DFT results

Crystal, Space group, Case, Method, Calculated E_gap [eV], lab value
Al₂GaInO₆, "Cm, No. 8", uniaxially strained by -2% along [100], HSE06@PBE, 3.9, -
Al₂AsSb, "R3m, No. 160", "+1.5% biaxial strain in (0001), no Poisson relaxation", PBE+D3(BJ), 0.4, -
GaInP₂, "P3m1, No. 156", "biaxial ε∥ = -1.2%, (0001) plane", HSE06@PBE, 1.5, unstrained GaInP2 (phase not stated): band gap = 1.86 eV (lattice-matched to GaAs; varies with ordering)
CdSeTeZn, "R3m, No. 160", -, HSE06+D3(BJ)-ATM, 1.5, -
CdPbO2, -, "sheet, +1% biaxial strain in its plane", HSE03, 2.3, -
Sb, Pm-3m, at 0.5 GPa, GGA-PBEsol, 0.0, Sb (amorphous) at ambient pressure: band gap = 0.1 eV
alpha-lithium aluminium oxide, -, -, GW (G0W0 from PBE), 9.7, -
AlAsGaSb, "R3m, No. 160", uniaxially strained by +1% along [0001], GGA-PBE, 0.2, -
zinc blende aluminium antimonide, -, uniaxially strained by -0.8% along [110], HSE, 1.8, "unstrained AlSb (cubic, F-43m): band gap = 1.62 eV (298 K)"
Bi₃SeTe₂, "P3m1, No. 156", -, PBEsol+D3, 0.2, -
N₃Ru₂Ta₄, "C2/m, No. 12", "biaxial ε∥ = +0.75%, (001) plane", r²SCAN, 0.0, -
CsLiTa2O6, Fm-3m, -, GGA-PBEsol, 2.1, -
tetragonal lead(II) titanate, "P4mm, No. 99", -, HSE, 2.9, -
Sn2ZrHfO6, P4/mmm, -, r²SCAN, 2.1, -
Hf₃N₆Nb₂Zr, "P3̄m1, No. 164", -, WC, 0.0, -
MoSi₄W, "P2, No. 3", "biaxial ε∥ = -1.5%, (001) plane", HSE, 0.5, -